crystal	case	functional	remark	valence band maximum of the slab's upper half relative to vacuum [eV]	conduction band edge of the slab's upper half on the absolute (vacuum) scale [eV]
Si(111), with one Cl on each top Si atom, after replacing 2.6 Cl per nm² by F	1.15 nm² cell	HSE06//r2SCAN+rVV10	r2SCAN+rVV10 missed its lab check on level shifts	-6.48	-4.86